DFT results

[PBEsol+DMFT] trigonal strontium manganese antimonide (SrMn2Sb2) in P-3m1, #164, +2% biaxial strain parallel to (0001), zero out-of-plane strain (remark: not the ground state): largest persistent d-electron local moment in the paramagnet = 3.801 μ_B, instantaneous d-shell moment (maximum over sites) = 3.904 μ_B
[r2SCAN+rVV10+SOC] rhombohedral SnAg2GeCl6 in R3, #146: atomic volume = 27.0 Å³/atom
[DFT-PBEsol] monoclinic PbSb2O6 in C2/m, #12: bulk modulus = 88 GPa
[DFT-r2SCAN] monoclinic Sr6SeSTe4 in C2/m, #12: relative permittivity ε_r (electronic contribution, averaged over directions) = 5.109, long-wavelength index of refraction (isotropic average) = 2.260
[DFT-r2SCAN] orthorhombic magnesium beryllium selenide (MgBeSe2) in Pmc2_1, #26: lattice thermal conductivity (κ_xx + κ_yy + κ_zz)/3 at 300 K = 19.40 W/(m K), mean κ_lat of the monoisotopic crystal at T = 300 K = 21.13 W/(m K)
[HSE06+D3(BJ)] CdI2-type SiS2: theoretical band gap E_g = 2.23 eV
[SCAN] Ga3SbTe2 in P-3m1: formation energy from the elements = -0.09 eV per atom
[DFT-PBEsol] Y3NiGa3Si2 in P-62m: electrical resistivity at 300 K = 37.0 micro-ohm cm
[WC] tetragonal Cu2NiSn intermetallic in P4/mmm, #123: theoretical band gap E_g = 0.00 eV
[DFT-HSE06] monoclinic V2Cu intermetallic in P2_1/m, #11: mean density of states in a window of roughly ±0.2 eV centred on E_F = 0.597 states/eV per atom
[DFT-r2SCAN] tetragonal BiSeO in I4/mmm, #139: lowest optical phonon frequency at Γ (imaginary shown as negative) = 48.75 cm⁻¹
[GAM] trigonal sodium iridium sulfide (NaIrS2) in P-3m1, #164: Debye temperature from elastic constants = 308.7 K